Computed values

1. monoclinic Cu$_{8}$FeAl$_{15}$O$_{32}$ (space group C2/m, no. 12): r²SCAN+U shear elastic modulus 93 GPa, elastic modulus 241 GPa
2. B4 magnesium selenide: DFT-r2SCAN shear elastic modulus 17 GPa, elastic modulus 47 GPa
3. rhombohedral Ge$_{5}$Te$_{6}$ (space group R-3m, no. 166): DFT-r2SCAN shear elastic modulus 8 GPa, elastic modulus 22 GPa
4. La3Cu4Ga4 (space group Immm): DFT-r2SCAN shear elastic modulus 24 GPa, elastic modulus 66 GPa
5. Ca5Sb2Te2 (space group C2/m): r²SCAN+rVV10 shear elastic modulus 17 GPa, elastic modulus 42 GPa
6. hexagonal ordered Mg$_{0.9375}$Zn$_{0.0625}$ (space group P-6m2, no. 187): DFT-r2SCAN shear elastic modulus 24 GPa, elastic modulus 60 GPa
7. triclinic Zn$_{8}$CrTi$_{7}$N$_{16}$ (space group P1, no. 1): DFT-r2SCAN shear elastic modulus 62 GPa, elastic modulus 165 GPa
8. tetragonal VPt$_{8}$ (space group I4/mmm, no. 139): DFT-r2SCAN shear elastic modulus 89 GPa, elastic modulus 239 GPa
9. La2RhAl4Ge2 (space group I4/mmm): DFT-r2SCAN shear elastic modulus 54 GPa, elastic modulus 133 GPa
10. orthorhombic HfFe$_{6}$Ga$_{6}$ (space group Immm, no. 71): DFT-r2SCAN shear elastic modulus 77 GPa, elastic modulus 195 GPa
11. orthorhombic Sc$_{4}$AgS$_{2}$ (space group Cmcm, no. 63): DFT-r2SCAN shear elastic modulus 47 GPa, elastic modulus 119 GPa
12. orthorhombic ordered Hf$_{2.5}$Zr$_{2.5}$Ga$_{3}$ (space group Amm2, no. 38): DFT-r2SCAN shear elastic modulus 76 GPa, elastic modulus 189 GPa